Computed values

At the r2SCAN+rVV10 level, P-3m1 Ta$_2$C(0001)/R-3m Sb$_2$Te$_3$(0001) (remark: this method failed a lab check: work of separation) shows an ideal work of separation (W$_{sep}$) of 2.39 J m-2.
According to r2SCAN, Ta$_2$ScC$_3$ (space group Immm) has an exothermicity of the reaction with Mg(s) of 0.00 eV per Mg atom and a first-step magnesium uptake by weight of starting material of 0.0 %.
At the r2SCAN+rVV10 level, P6/mmm NbB$_2$(0001)/F-43m InP(111)B (remark: this method failed a lab check: work of separation) shows an ideal work of separation (W$_{sep}$) of 3.69 J m-2.
According to r2SCAN+rVV10 with HSE06 band edges, R3m ZrCl2(0001) on Fd-3m Si(111) has a valence-band offset (ZrCl$_2$ minus Si) of 0.346 eV and a conduction-band offset (ZrCl$_2$ minus Si) of 0.598 eV.
According to r2SCAN+rVV10, Fm-3m Ni(110) on Pnma SrY2O4(001) has a smallest cross-interface atomic separation of 1.92 Å and an interface dipole (ID) of 1.23 eV.
According to r2SCAN, Er2CuAl3 (space group R-3m) has a mass per unit volume of 7.09 g/cm3, a signed distance to the hull of all other phases (positive above) of 26 meV/atom and an electronic DOS g(E$_F$) of 0.55 per eV per atom.
At the r2SCAN+rVV10 with HSE06 band edges level, the P6$_3$/mmc Nb$_2$AlC(0001)/F-43m AlAs(110) contact (remark: this method failed a lab check: a barrier's change between two metals on one substrate) shows an n-type Schottky barrier height of 0.505 eV and a p-type Schottky barrier height of 1.47 eV.
At the r2SCAN+rVV10 level, P2$_1$/m PbTi$_3$O$_7$(001)/F-43m BP(111)A, coincidence cell 2 shows an ideal work of separation (W$_{sep}$) of 1.65 J m-2, a smallest cross-interface atomic separation of 1.40 Å and an interface dipole (ID) of -0.487 eV.
According to r2SCAN, a HfPt gate electrode on amorphous HfO$_2$ (remark: a learned potential made the glass) has a vacuum WF of the gate electrode with the dielectric removed of 3.68 eV and a work of adhesion W$_{ad}$ for rigid separation of 3.35 J m-2.
According to r2SCAN+rVV10, Fm-3m Ag(111) on R-3m RbDyO2(10-14) has a smallest cross-interface atomic separation of 2.37 Å and an interface dipole (ID) of 2.18 eV.
At the r2SCAN level, BeMg on amorphous ZrO2 (remark: a learned potential made the glass; this method failed a lab check: effective work function on HfO₂) shows a WF_eff of 3.51 eV.
According to r2SCAN+rVV10, Fd-3m Ge(110)/Pnma CaTiO$_3$(001) has an ideal work of separation (W$_{sep}$) of 1.14 J m-2, a smallest cross-interface atomic separation of 1.92 Å and an interface dipole (ID) of 1.30 eV.
At the r2SCAN level, Ga$_2$V$_6$H (space group P-4m2) shows a net magnetic moment μ of 0.1 μB/atom.
According to r2SCAN+rVV10 with HSE06 band edges, the Fm-3m LaN(100)/Cmc2$_1$ BaZnF$_4$(110) heterojunction has a valence-band offset (LaN minus BaZnF$_4$) of 4.40 eV and a conduction-band offset (LaN minus BaZnF$_4$) of -2.12 eV.
At the r2SCAN+rVV10 with HSE06 band edges level, the Fd-3m Si(110)/Pbca HfO$_2$(010) heterojunction shows a valence-band offset (Si minus HfO$_2$) of 4.34 eV and a conduction-band offset (Si minus HfO$_2$) of -0.555 eV. Measurements on the interface of Si with HfO2 find a valence band offset of 3.1 eV (Si's edge is the higher, film, XPS) and a conduction band offset of 2 eV (HfO2's edge is the higher, film, internal photoemission).
According to r2SCAN+rVV10 with HSE06 band edges, Fm-3m Al(111) on P-3m1 SrZn2P2(0001), fit 4 (remark: this method failed a lab check: a barrier's change between two metals on one substrate) has an n-type Schottky barrier height of 0.605 eV and a p-type Schottky barrier height of 0.841 eV.
According to r2SCAN+rVV10, P4/mmm Sr$_2$Nb$_5$O$_9$(001)/I-43d Th$_3$P$_4$(100) (remark: this method failed a lab check: work of separation) has an ideal work of separation (W$_{sep}$) of 1.44 J m-2.
According to r2SCAN+rVV10 with HSE06 band edges, the P6$_3$/mmc Mg(10-11)/P-4m2 AlInAs$_2$(100) [zincblende (110)] contact (remark: this method failed a lab check: a barrier's change between two metals on one substrate) has an n-type Schottky barrier height of 0.570 eV and a p-type Schottky barrier height of 0.828 eV.
At the r2SCAN+rVV10 with HSE06 band edges level, the C2/m AlNbO$_4$(001)/Fm-3m PbS(111) heterojunction shows a valence-band offset (AlNbO$_4$ minus PbS) of -4.58 eV and a conduction-band offset (AlNbO$_4$ minus PbS) of 0.0967 eV.
According to a dielectric-dependent hybrid + spin-orbit coupling, KNbO$_3$/LaScO$_3$, coherently strained to (001)-oriented KNbO$_3$ (remark: this method failed a lab check: barrier for electrons) has a conduction-band offset (LaScO$_3$ minus KNbO$_3$) of 3.20 eV.
According to r2SCAN, VRh2 (space group Cmcm) has a shear modulus μ of 108 GPa and a Young's modulus of 283 GPa.
At the r2SCAN+rVV10 with HSE06 band edges level, P63/mmc InSe(0001) on P-3m1 La2O2Se(0001) shows a valence-band offset (InSe minus La$_2$O$_2$Se) of -1.02 eV and a conduction-band offset (InSe minus La$_2$O$_2$Se) of -3.16 eV.
According to r2SCAN+rVV10 with HSE06 band edges, Fm-3m Pt(111) on R-3m KLaO2(0001) (remark: this method failed a lab check: a barrier's change between two metals on one substrate) has an n-type Schottky barrier height of 4.45 eV and a p-type Schottky barrier height of 0.683 eV.
At the r2SCAN+rVV10 level, Fm-3m Pt(100)/P6$_3$mc BeO(10-10), coincidence cell 4 (remark: this method failed a lab check: work of separation) shows an ideal work of separation (W$_{sep}$) of 1.40 J m-2.